[PBEsol] Al2O3: the α-Al2O3(0001) surface with 2 Al and 2 F added, and 1 O removed, structure 03a7c4: relative energy (starting structure = 0) = 0.23 eV